Relaxed structures from a DFT study of Co on Al's site at the threading edge (a-type) dislocation in AlN (P63mc)

They can include metastable forms and reference structures, such as a clean host or a free molecule. Learned potentials proposed many of the starting structures, and made any amorphous part.

The defect in the dipole's cell (Al339CoN340, charge +1, net moment 3 μB), relaxed in r2SCAN:
680
Lattice="26.4386 0 -0.0002 1.6211 26.9622 -0.0001 0 0 9.9566" pbc="T T T"
Al 19.373 16.468 0.001
Co 21 19.216 0.016
Al 18.119 19.394 0.016
Al 16.879 22.159 0
Al 19.947 22.062 0.083
N 8.994 9.065 1.817
N 22.215 16.209 1.838
N 23.565 18.974 1.84
N 21.01 19.241 1.835
N 22.16 0.15 1.9
N 18.892 0.202 1.902
N 25.46 0.243 1.898
N 2.349 0.413 1.895
N 15.568 0.389 1.899
N 5.672 0.589 1.897
N 12.252 0.579 1.899
N 8.964 0.668 1.899
N 20.551 2.825 1.895
N 23.784 2.825 1.894
N 0.617 2.923 1.894
N 17.303 2.914 1.897
N 3.934 3.092 1.896
N 13.999 3.096 1.898
N 7.295 3.303 1.899
N 10.645 3.309 1.9
N 18.997 5.527 1.892
N 22.176 5.479 1.889
N 25.362 5.513 1.89
N 2.148 5.634 1.894
N 15.789 5.655 1.897
N 5.442 5.851 1.902
N 12.504 5.878 1.904
N 8.985 6.252 1.93
N 20.659 8.192 1.882
N 23.723 8.178 1.881
N 17.619 8.301 1.883
N 26.778 8.264 1.88
N 3.341 8.449 1.877
N 14.637 8.493 1.88
N 6.222 8.737 1.853
N 11.769 8.772 1.854
N 22.201 10.878 1.874
N 25.187 10.926 1.872
N 19.223 10.97 1.877
N 1.697 11.106 1.873
N 16.292 11.175 1.88
N 4.601 11.359 1.868
N 13.389 11.403 1.871
N 7.495 11.618 1.854
N 10.491 11.632 1.855
N 20.736 13.616 1.87
N 23.685 13.577 1.861
N 26.605 13.76 1.87
N 17.839 13.862 1.882
N 3.071 14.012 1.873
N 14.922 14.07 1.878
N 5.998 14.231 1.867
N 8.994 14.314 1.866
N 11.991 14.256 1.87
N 25.095 16.384 1.86
N 19.383 16.538 1.888
N 1.539 16.669 1.874
N 16.461 16.746 1.886
N 4.481 16.872 1.873
N 13.507 16.909 1.88
N 7.481 16.981 1.873
N 10.504 16.993 1.875
N 26.35 19.312 1.866
N 18.099 19.402 1.889
N 2.872 19.503 1.875
N 5.909 19.626 1.878
N 15.106 19.555 1.885
N 8.983 19.677 1.88
N 12.058 19.653 1.883
N 24.063 21.79 1.902
N 20.049 21.959 1.885
N 27.38 22.037 1.893
N 16.89 22.138 1.898
N 4.173 22.205 1.889
N 7.371 22.307 1.888
N 10.547 22.331 1.889
N 13.716 22.274 1.893
N 22.129 24.416 1.913
N 25.489 24.513 1.904
N 2.397 24.709 1.896
N 18.748 24.655 1.904
N 15.445 24.839 1.899
N 5.695 24.874 1.893
N 8.952 24.967 1.894
N 12.19 24.956 1.896
Al 18.914 2.018 2.475
Al 22.165 1.965 2.474
Al 25.438 2.046 2.474
Al 2.308 2.207 2.474
Al 15.615 2.191 2.475
Al 5.644 2.392 2.475
Al 12.288 2.388 2.475
Al 8.969 2.484 2.475
Al 20.576 4.626 2.476
Al 23.775 4.625 2.475
Al 0.561 4.717 2.476
Al 17.366 4.716 2.477
Al 3.833 4.88 2.478
Al 14.105 4.889 2.479
Al 7.188 5.091 2.5
Al 10.747 5.105 2.496
Al 19.103 7.323 2.48
Al 22.187 7.274 2.478
Al 25.279 7.308 2.478
Al 1.91 7.425 2.48
Al 16.053 7.449 2.482
Al 4.912 7.616 2.482
Al 13.07 7.644 2.482
Al 7.746 7.924 2.486
Al 10.257 7.947 2.49
Al 20.687 9.979 2.479
Al 23.709 9.963 2.477
Al 17.695 10.095 2.481
Al 26.716 10.054 2.476
Al 3.234 10.245 2.475
Al 14.758 10.293 2.477
Al 6.135 10.513 2.47
Al 11.861 10.545 2.472
Al 8.996 10.763 2.469
Al 22.203 12.648 2.477
Al 19.223 12.748 2.481
Al 25.195 12.7 2.473
Al 1.694 12.896 2.473
Al 16.311 12.972 2.479
Al 4.602 13.146 2.472
Al 13.397 13.188 2.475
Al 7.515 13.367 2.474
Al 10.478 13.381 2.475
Al 23.707 15.324 2.472
Al 20.719 15.368 2.487
Al 26.62 15.538 2.473
Al 17.845 15.654 2.487
Al 3.075 15.803 2.473
Al 14.929 15.86 2.48
Al 6.01 16.004 2.474
Al 11.982 16.028 2.478
Al 8.994 16.082 2.475
Al 22.239 17.902 2.476
Al 25.063 18.144 2.466
Al 19.459 18.325 2.487
Al 1.462 18.462 2.473
Al 16.541 18.536 2.486
Al 4.427 18.656 2.473
Al 13.549 18.693 2.478
Al 7.459 18.761 2.473
Al 10.511 18.773 2.475
Al 22.728 20.538 2.462
Al 25.854 21.053 2.464
Al 18.439 21.181 2.469
Al 2.62 21.276 2.468
Al 15.257 21.341 2.475
Al 5.803 21.408 2.47
Al 12.111 21.439 2.475
Al 8.964 21.462 2.473
Al 23.849 23.606 2.471
Al 20.378 23.695 2.468
Al 27.223 23.821 2.471
Al 17.043 23.932 2.472
Al 4.088 23.991 2.471
Al 7.343 24.097 2.472
Al 10.565 24.124 2.473
Al 13.784 24.067 2.475
Al 22.139 26.265 2.473
Al 25.451 26.327 2.473
Al 2.345 26.501 2.473
Al 18.811 26.456 2.472
Al 15.491 26.641 2.474
Al 5.665 26.668 2.472
Al 8.951 26.768 2.473
Al 12.209 26.759 2.473
N 7.714 7.838 4.34
N 10.288 7.851 4.341
N 8.998 10.733 4.326
N 7.525 13.348 4.349
N 23.712 15.306 4.344
N 22.214 17.87 4.315
N 25.061 18.122 4.332
N 18.912 2.037 4.386
N 22.166 1.982 4.386
N 25.439 2.069 4.384
N 2.309 2.235 4.384
N 15.613 2.216 4.386
N 5.649 2.419 4.389
N 12.286 2.412 4.39
N 8.97 2.506 4.39
N 20.577 4.638 4.38
N 23.774 4.639 4.379
N 0.557 4.735 4.38
N 17.37 4.729 4.382
N 3.829 4.902 4.384
N 14.11 4.908 4.386
N 7.209 5.127 4.392
N 10.736 5.133 4.393
N 19.109 7.322 4.371
N 22.187 7.276 4.371
N 25.274 7.309 4.369
N 1.897 7.419 4.367
N 16.069 7.439 4.37
N 4.882 7.593 4.36
N 13.104 7.617 4.362
N 20.684 9.973 4.366
N 23.709 9.958 4.364
N 26.721 10.042 4.363
N 17.69 10.082 4.368
N 3.24 10.226 4.362
N 14.756 10.274 4.367
N 6.14 10.486 4.351
N 11.859 10.516 4.353
N 22.2 12.641 4.36
N 19.21 12.735 4.365
N 25.205 12.685 4.357
N 1.71 12.877 4.361
N 16.302 12.956 4.37
N 4.617 13.125 4.359
N 13.388 13.169 4.363
N 10.473 13.361 4.351
N 20.705 15.353 4.357
N 26.632 15.519 4.356
N 17.848 15.647 4.374
N 3.086 15.784 4.362
N 14.926 15.845 4.371
N 6.019 15.99 4.36
N 11.978 16.015 4.364
N 8.996 16.071 4.36
N 19.496 18.345 4.365
N 1.456 18.445 4.363
N 16.557 18.528 4.381
N 4.425 18.648 4.367
N 13.554 18.685 4.374
N 7.459 18.758 4.368
N 10.513 18.769 4.37
N 22.616 20.553 4.373
N 25.805 21.052 4.394
N 18.429 21.175 4.386
N 2.601 21.282 4.383
N 15.266 21.342 4.386
N 5.796 21.416 4.378
N 12.117 21.444 4.38
N 8.964 21.47 4.377
N 23.834 23.612 4.399
N 20.371 23.75 4.386
N 27.212 23.84 4.387
N 17.047 23.949 4.393
N 4.084 24.012 4.384
N 7.344 24.115 4.382
N 10.567 24.138 4.383
N 13.789 24.081 4.387
N 22.137 26.281 4.395
N 25.449 26.348 4.39
N 2.344 26.529 4.385
N 18.807 26.489 4.387
N 5.668 26.695 4.385
N 15.49 26.664 4.389
N 8.954 26.79 4.386
N 12.21 26.779 4.387
Al 5.431 5.86 4.939
Al 12.517 5.885 4.937
Al 8.986 6.308 4.859
Al 8.995 9.005 4.939
Al 23.562 18.943 4.943
Al 18.889 0.237 4.964
Al 22.164 0.179 4.963
Al 25.465 0.275 4.962
Al 2.353 0.446 4.962
Al 15.559 0.426 4.965
Al 5.674 0.616 4.961
Al 12.247 0.606 4.962
Al 8.963 0.69 4.96
Al 20.552 2.847 4.962
Al 23.788 2.848 4.961
Al 0.619 2.95 4.96
Al 17.301 2.94 4.961
Al 3.934 3.121 4.958
Al 13.996 3.123 4.959
Al 7.295 3.331 4.952
Al 10.643 3.335 4.953
Al 19.001 5.537 4.96
Al 22.178 5.49 4.961
Al 25.361 5.526 4.959
Al 2.14 5.647 4.955
Al 15.799 5.664 4.955
Al 20.66 8.187 4.965
Al 23.724 8.174 4.963
Al 17.621 8.291 4.965
Al 26.777 8.257 4.963
Al 3.337 8.434 4.962
Al 14.642 8.474 4.964
Al 6.226 8.702 4.953
Al 11.764 8.734 4.954
Al 22.201 10.864 4.967
Al 25.197 10.909 4.965
Al 19.214 10.951 4.968
Al 1.71 11.085 4.963
Al 16.281 11.151 4.966
Al 4.617 11.335 4.96
Al 13.375 11.376 4.963
Al 7.508 11.587 4.958
Al 10.48 11.601 4.959
Al 20.726 13.59 4.971
Al 23.697 13.552 4.967
Al 26.626 13.735 4.963
Al 17.824 13.836 4.969
Al 3.092 13.987 4.961
Al 14.905 14.044 4.968
Al 6.015 14.209 4.962
Al 11.976 14.233 4.965
Al 8.994 14.296 4.961
Al 22.224 16.17 4.964
Al 25.111 16.358 4.962
Al 19.379 16.514 4.969
Al 1.556 16.645 4.963
Al 16.448 16.723 4.975
Al 4.494 16.855 4.965
Al 13.496 16.891 4.97
Al 7.485 16.97 4.964
Al 10.5 16.981 4.966
Al 21.071 19.142 4.987
Al 26.341 19.285 4.972
Al 18.103 19.39 4.989
Al 2.867 19.492 4.969
Al 15.102 19.546 4.978
Al 5.907 19.623 4.967
Al 12.054 19.649 4.97
Al 8.981 19.676 4.967
Al 24.033 21.796 4.968
Al 27.369 22.052 4.967
Al 4.17 22.22 4.966
Al 16.87 22.162 4.982
Al 7.369 22.32 4.965
Al 10.545 22.342 4.966
Al 13.711 22.285 4.971
Al 22.132 24.459 4.972
Al 25.493 24.544 4.966
Al 2.399 24.739 4.965
Al 18.725 24.716 4.977
Al 5.696 24.898 4.964
Al 15.436 24.868 4.969
Al 8.952 24.987 4.963
Al 12.186 24.976 4.965
Al 19.901 22.106 5.079
N 6.222 8.737 6.832
N 11.769 8.772 6.832
N 8.994 9.064 6.796
N 4.601 11.359 6.847
N 13.389 11.403 6.849
N 7.495 11.617 6.832
N 10.491 11.632 6.833
N 20.736 13.617 6.847
N 23.688 13.575 6.843
N 26.608 13.758 6.848
N 5.998 14.231 6.846
N 8.994 14.313 6.844
N 11.991 14.256 6.849
N 22.225 16.202 6.821
N 25.102 16.381 6.838
N 23.596 18.971 6.799
N 21.036 19.229 6.85
N 18.891 0.205 6.881
N 22.16 0.15 6.879
N 25.458 0.242 6.876
N 2.349 0.413 6.874
N 15.566 0.393 6.878
N 5.672 0.589 6.875
N 12.252 0.58 6.878
N 8.964 0.668 6.877
N 20.551 2.826 6.873
N 23.784 2.825 6.872
N 0.616 2.922 6.873
N 17.303 2.916 6.875
N 3.933 3.092 6.874
N 13.998 3.097 6.876
N 7.295 3.303 6.877
N 10.645 3.309 6.878
N 18.997 5.527 6.87
N 22.176 5.479 6.868
N 25.362 5.513 6.868
N 2.148 5.634 6.873
N 15.789 5.655 6.875
N 5.442 5.85 6.881
N 12.504 5.878 6.883
N 8.985 6.252 6.908
N 20.659 8.192 6.861
N 23.723 8.178 6.859
N 17.619 8.302 6.862
N 26.778 8.263 6.859
N 3.341 8.448 6.855
N 14.637 8.493 6.858
N 22.201 10.879 6.852
N 25.188 10.925 6.851
N 19.223 10.97 6.855
N 1.697 11.105 6.852
N 16.292 11.175 6.858
N 17.841 13.866 6.861
N 3.072 14.011 6.851
N 14.922 14.07 6.857
N 19.387 16.552 6.86
N 1.543 16.668 6.852
N 16.459 16.746 6.863
N 4.483 16.872 6.852
N 13.507 16.909 6.858
N 7.481 16.981 6.852
N 10.504 16.992 6.853
N 26.362 19.308 6.854
N 18.098 19.402 6.872
N 2.876 19.503 6.856
N 5.91 19.626 6.857
N 15.106 19.554 6.868
N 8.983 19.677 6.859
N 12.058 19.652 6.862
N 24.031 21.778 6.883
N 20.04 21.983 6.861
N 27.372 22.035 6.871
N 16.888 22.139 6.88
N 4.172 22.204 6.868
N 7.37 22.307 6.867
N 10.547 22.331 6.868
N 13.716 22.274 6.872
N 22.124 24.421 6.892
N 25.484 24.508 6.883
N 2.395 24.707 6.874
N 18.742 24.669 6.884
N 15.444 24.841 6.878
N 5.694 24.873 6.872
N 8.952 24.967 6.872
N 12.19 24.956 6.874
Al 6.135 10.513 7.448
Al 8.996 10.763 7.447
Al 4.602 13.146 7.45
Al 23.709 15.326 7.448
Al 26.623 15.537 7.45
Al 22.227 17.924 7.394
Al 25.064 18.143 7.445
Al 19.511 18.361 7.432
Al 22.649 20.494 7.419
Al 25.836 21.047 7.436
Al 18.449 21.181 7.439
Al 2.616 21.275 7.445
Al 5.802 21.408 7.449
Al 23.839 23.596 7.447
Al 20.371 23.7 7.448
Al 27.219 23.818 7.449
Al 4.087 23.99 7.449
Al 18.914 2.02 7.453
Al 22.166 1.965 7.452
Al 25.437 2.045 7.452
Al 2.308 2.207 7.453
Al 15.614 2.193 7.454
Al 5.643 2.392 7.453
Al 12.288 2.388 7.454
Al 8.969 2.484 7.453
Al 20.576 4.627 7.454
Al 23.775 4.625 7.453
Al 0.561 4.717 7.454
Al 17.366 4.717 7.455
Al 3.833 4.88 7.457
Al 14.104 4.89 7.457
Al 7.188 5.091 7.478
Al 10.747 5.105 7.474
Al 19.103 7.324 7.458
Al 22.187 7.274 7.456
Al 25.279 7.308 7.456
Al 1.91 7.425 7.458
Al 16.053 7.449 7.46
Al 4.912 7.616 7.46
Al 13.07 7.644 7.461
Al 7.746 7.924 7.464
Al 10.257 7.947 7.468
Al 20.687 9.979 7.457
Al 23.709 9.963 7.455
Al 17.696 10.096 7.458
Al 26.716 10.054 7.455
Al 3.234 10.244 7.453
Al 14.758 10.293 7.455
Al 11.861 10.545 7.45
Al 22.203 12.65 7.453
Al 25.197 12.699 7.452
Al 19.224 12.75 7.458
Al 1.696 12.895 7.451
Al 16.312 12.974 7.456
Al 13.398 13.188 7.454
Al 7.515 13.367 7.452
Al 10.478 13.381 7.453
Al 20.719 15.375 7.453
Al 17.852 15.663 7.456
Al 3.077 15.802 7.451
Al 14.93 15.86 7.458
Al 6.011 16.004 7.453
Al 11.982 16.028 7.456
Al 8.994 16.082 7.454
Al 1.466 18.459 7.452
Al 16.551 18.536 7.459
Al 4.429 18.655 7.452
Al 13.55 18.692 7.456
Al 7.46 18.761 7.452
Al 10.512 18.772 7.454
Al 15.259 21.341 7.454
Al 12.112 21.439 7.453
Al 8.964 21.462 7.451
Al 17.043 23.934 7.45
Al 7.343 24.097 7.45
Al 10.565 24.124 7.452
Al 13.785 24.067 7.453
Al 22.138 26.266 7.451
Al 25.449 26.325 7.45
Al 2.344 26.5 7.451
Al 18.808 26.461 7.453
Al 15.491 26.642 7.452
Al 5.665 26.668 7.45
Al 8.951 26.768 7.451
Al 12.209 26.759 7.452
N 19.109 7.321 9.35
N 22.188 7.276 9.349
N 25.274 7.309 9.347
N 1.896 7.42 9.345
N 16.068 7.438 9.348
N 4.882 7.593 9.339
N 13.104 7.616 9.341
N 7.714 7.838 9.318
N 10.287 7.851 9.319
N 20.684 9.972 9.345
N 23.71 9.959 9.342
N 26.719 10.045 9.342
N 17.689 10.079 9.346
N 3.239 10.227 9.341
N 14.755 10.272 9.345
N 6.14 10.486 9.33
N 11.859 10.516 9.331
N 8.998 10.733 9.304
N 22.2 12.64 9.337
N 19.207 12.729 9.343
N 25.2 12.693 9.336
N 1.706 12.879 9.34
N 16.299 12.952 9.347
N 4.616 13.126 9.338
N 13.387 13.168 9.342
N 7.524 13.348 9.328
N 10.473 13.362 9.329
N 20.698 15.337 9.33
N 23.692 15.328 9.324
N 26.62 15.525 9.335
N 17.841 15.636 9.349
N 3.081 15.785 9.341
N 14.926 15.845 9.349
N 6.017 15.99 9.338
N 11.979 16.015 9.342
N 8.996 16.072 9.338
N 22.156 17.898 9.275
N 25.005 18.13 9.321
N 1.436 18.443 9.344
N 4.418 18.647 9.347
N 7.458 18.758 9.347
N 10.516 18.769 9.349
N 22.66 20.58 9.347
N 18.912 2.036 9.365
N 22.166 1.982 9.364
N 25.439 2.07 9.362
N 2.309 2.236 9.362
N 15.614 2.214 9.365
N 5.649 2.419 9.367
N 12.286 2.411 9.369
N 8.971 2.506 9.368
N 20.577 4.638 9.358
N 23.774 4.639 9.357
N 0.557 4.735 9.358
N 17.37 4.729 9.36
N 3.829 4.903 9.362
N 14.111 4.907 9.364
N 7.209 5.127 9.37
N 10.737 5.133 9.371
N 19.514 18.282 9.354
N 16.584 18.521 9.358
N 13.563 18.684 9.353
N 25.814 21.058 9.367
N 18.444 21.164 9.363
N 2.602 21.281 9.36
N 15.273 21.339 9.365
N 5.796 21.416 9.356
N 12.119 21.443 9.359
N 8.965 21.469 9.356
N 23.841 23.617 9.377
N 20.379 23.733 9.372
N 27.214 23.841 9.366
N 17.05 23.945 9.371
N 4.084 24.011 9.362
N 7.344 24.114 9.36
N 10.568 24.138 9.361
N 13.79 24.079 9.365
N 22.137 26.279 9.374
N 25.45 26.35 9.367
N 2.345 26.53 9.363
N 18.809 26.482 9.369
N 5.668 26.695 9.364
N 15.491 26.662 9.367
N 8.954 26.79 9.364
N 12.211 26.778 9.365
Al 8.986 6.308 9.837
Al 18.89 0.235 9.943
Al 22.165 0.179 9.941
Al 25.466 0.276 9.94
Al 2.353 0.446 9.94
Al 15.561 0.423 9.943
Al 5.675 0.615 9.939
Al 12.248 0.605 9.94
Al 8.963 0.69 9.939
Al 20.552 2.846 9.941
Al 23.788 2.848 9.939
Al 17.302 2.939 9.939
Al 0.619 2.95 9.938
Al 3.934 3.121 9.936
Al 13.997 3.122 9.937
Al 7.295 3.331 9.931
Al 10.644 3.334 9.931
Al 19.001 5.536 9.939
Al 22.178 5.49 9.939
Al 25.361 5.526 9.937
Al 2.14 5.647 9.933
Al 15.799 5.663 9.934
Al 5.431 5.86 9.917
Al 12.517 5.885 9.916
Al 20.66 8.186 9.943
Al 23.724 8.175 9.941
Al 17.62 8.29 9.943
Al 26.777 8.258 9.941
Al 3.337 8.435 9.94
Al 14.642 8.473 9.942
Al 6.226 8.703 9.931
Al 11.764 8.733 9.932
Al 8.995 9.005 9.917
Al 19.213 10.947 9.947
Al 22.201 10.863 9.945
Al 25.195 10.913 9.943
Al 1.71 11.087 9.941
Al 16.279 11.148 9.944
Al 4.616 11.335 9.938
Al 13.375 11.376 9.941
Al 7.508 11.587 9.936
Al 10.479 11.601 9.937
Al 20.724 13.579 9.949
Al 23.69 13.56 9.943
Al 26.623 13.739 9.942
Al 17.82 13.826 9.946
Al 3.091 13.987 9.94
Al 14.904 14.043 9.946
Al 6.014 14.209 9.94
Al 11.976 14.233 9.943
Al 8.994 14.296 9.939
Al 22.192 16.174 9.945
Al 25.098 16.365 9.944
Al 1.55 16.644 9.942
Al 4.491 16.854 9.943
Al 13.497 16.89 9.949
Al 7.484 16.97 9.943
Al 10.5 16.981 9.944
Al 23.503 18.982 9.93
Al 26.317 19.288 9.942
Al 2.856 19.491 9.946
Al 5.904 19.622 9.945
Al 12.059 19.648 9.947
Al 8.981 19.676 9.945
Al 24.06 21.804 9.933
Al 27.373 22.052 9.942
Al 4.17 22.219 9.943
Al 7.369 22.319 9.943
Al 10.546 22.341 9.944
Al 13.715 22.283 9.948
Al 22.137 24.456 9.948
Al 25.497 24.548 9.942
Al 2.4 24.739 9.943
Al 5.697 24.898 9.942
Al 15.438 24.865 9.947
Al 8.953 24.987 9.942
Al 12.187 24.975 9.943
Al 16.45 16.717 9.954
Al 15.113 19.544 9.953
Al 18.732 24.702 9.953
